DFT results

According to r2SCAN+rVV10, the hexagonal Hg3TlO2F3(0001) surface (P63mc, no. 186) (remark: perhaps lowered by a distortion) has a surface energy of 0.36 J/m².
According to DFT-r2SCAN, 6H-perovskite Ru2CuBa3O9 (Cmcm, no. 63) has a largest atomic moment of 1.38 μB, a magnetisation of 0.00 T and a lead of parallel spins over the best other order of -65 meV per magnetic atom.
According to DFT-HSE06, orthorhombic NiLuO3 (Pnma, no. 62) has a theoretical band gap of 0.00 eV.
According to DFT-r2SCAN, Ta12Os8C11 (P-3) has a net magnetic moment of 0.00 μB per atom.
According to DFT-r2SCAN, trigonal ZrAlFe3MgO9 (P3c1, no. 158) has a magnetisation with spins free to turn of 0.00 T and a net moment per magnetic atom with spins free to turn of 0.00 μB.
At the DFT-r2SCAN level, monoclinic Ga2RhV (P21, no. 4) shows a net magnetic moment of 0.00 μB per atom.
At the DFT-r2SCAN level, the hexagonal Ir2TiBa4O12(10-12) surface (P63mc, no. 186) (remark: may be polar) shows a surface energy of 0.80 J/m².
At the DFT-HSE06 level, tetragonal MnAcLa2PO3Te (P4/nmm, no. 129) shows a theoretical band gap of 1.81 eV.
According to DFT-r2SCAN, the (100) surface of thoreaulite (Ta2SnO6) has a surface energy of 0.47 J/m².
According to PBEsol+DMFT at 600 K with a fixed double counting, paramagnetic, trigonal NiLi2N (P-3m1, no. 164) (double counting: fixed, bands: pbesol, kelvin: 600) has a paramagnet's gap by DMFT of 0.0 eV, a mass enhancement by DMFT of 1.73, an electronic heat capacity coefficient γ by DMFT, per formula unit of 5.8 mJ/(mol K²), a paramagnet's largest lasting local moment along one axis by DMFT of 0.25 μB and a largest instantaneous local moment along one axis by DMFT of 1.09 μB.
At the r2SCAN+U level, rhombohedral RuInNi2O6 (R3, no. 146) shows a gain of a spin spiral over the lowest collinear order of 0.0 meV per magnetic atom, a twist of the spin spiral of 0 ° per nm and an angle from collinear of the spiral's nearest spins that turn of 0.00 °.
According to DFT-r2SCAN, TiW3Mn4 (Im-3m) has a density of 12.96 g/cm³, an energy above competing phases of 157 meV/atom, a cohesive energy of 5.08 eV/atom and a states at Fermi level of 0.57 per eV per atom.
At the DFT-r2SCAN level, Cs2CuO3 (Cmcm) shows a largest atomic moment of 0.63 μB, a magnetisation of 0.00 T and a lead of parallel spins over the best other order of -42 meV per magnetic atom.
According to r2SCAN+DMFT at 600 K, VSe2 (Pa-3) (double counting: following, bands: r2scan, kelvin: 600) has a magnetic ions' share of the states at the poorer edge of the gap by DMFT, taken as 0 if there is no gap or a wide band sets it of 38 %.
At the r2SCAN+rVV10 level, trigonal BiIn2BaSb (P-3m1, no. 164) shows a shear modulus of 21 GPa and a Young's modulus of 53 GPa.
At the r2SCAN+rVV10 level, trigonal Sn2Al2CuP5 (P3m1, no. 156) shows a volume of 21.2 Å³ per atom.